{"compound": "HfYGe", "space_group": "I4/mmm", "method": "r²SCAN", "interband ε2 (3 eV)": 12, "interband ε2 (5 eV)": 8.8}
{"compound": "AgPt2Sc", "space_group": "P4/mmm", "method": "r²SCAN", "volume [Å³/atom]": 16}
{"compound": "ZnRhMg", "space_group": "Imma", "method": "r²SCAN", "calculated band gap [eV]": 0.0}
{"compound": "tricopper silicide", "space_group": "Imm2", "method": "r²SCAN", "resistivity times mean free path along worst axis [×10⁻¹⁶ Ω m²]": 10.3}
{"compound": "VMg4O5", "space_group": "I4/m", "method": "r²SCAN", "mean field temperature [K]": 192, "Curie Weiss temperature [K]": -209, "magnon bandwidth [meV]": 35, "fastest magnon speed [km/s]": 22}
{"compound": "CdCa2Cs3Br9", "space_group": "P-3m1", "method": "r2SCAN+rVV10", "energy above hull [meV/atom]": 9, "cohesive energy [eV/atom]": 3.42, "density [g/cm³]": 4.13}
{"compound": "Sr2MnSn2O8", "space_group": "C2/m", "method": "r2SCAN+U", "gap slope with pressure [meV/GPa]": 41.2, "calculated gap slope with log volume [eV]": -4.70, "calculated least direct gap slope with log volume [eV]": -4.83, "log moment slope with log volume": 0.45, "hydrostatic bulk modulus [GPa]": 114}
{"compound": "Cu2SrSb2O4Se2", "space_group": "I4/mmm", "method": "r2SCAN+rVV10", "electrons per atom (filled shells, Cu 3d)": 9.6, "band centre from the Fermi level (filled shells, Cu 3d) [eV]": -2.73, "electrons per atom (filled shells, Sb 5s)": 1.5, "band centre from the Fermi level (filled shells, Sb 5s) [eV]": -6.70, "electrons per atom (filled shells, Sb 5p)": 1.6, "band centre from the Fermi level (filled shells, Sb 5p) [eV]": -3.84}